{"compound": "NaGdSe2", "space_group": "R-3m", "method": "BLYP+U", "magnetic moment [μ_B/atom]": 1.75}
{"compound": "ordered Sc0.5In0.5N", "space_group": "P4/nmm", "system": "under biaxial strain of +0.75% in the (001) plane", "method": "PBEsol", "volume per atom [Å³/atom]": 11.9}
{"compound": "ordered EuPd2As0.5P1.5", "space_group": "Amm2", "method": "PBEsol", "density of states within about 0.2 eV of the Fermi energy [states/eV per atom]": 1.016, "electron spin polarization in an energy window around EF [%]": 66.17, "maximum atom-resolved spin moment [μB]": 6.670}
{"compound": "Ga5AlSb6", "space_group": "P31m", "method": "r2SCAN", "harmonic mean of the directional hole effective masses [m_e]": 0.097}
{"compound": "Ba2GaSn", "space_group": "Amm2", "method": "PBEsol", "VRH Poisson's ratio": 0.265, "aggregate compressional wave velocity VP [km/s]": 2.985, "isotropic aggregate VS [km/s]": 1.689, "Debye temperature from elastic constants [K]": 169.1}
{"compound": "CaAu3SnGe", "space_group": "P-6m2", "method": "N12-SX", "density of states within about 0.2 eV of the Fermi energy [states/eV per atom]": 0.354}
{"compound": "In3AlNAs3", "space_group": "Cm", "method": "HSEsol", "density of states within about 0.2 eV of the Fermi energy [states/eV per atom]": 0.035}
{"compound": "InGa5P3Sb3", "space_group": "P3m1", "system": "in the unit cell of InGa5P3As3", "method": "r2SCAN+SOC", "density of states within about 0.4 eV of the Fermi energy [states/eV per atom]": 0.116}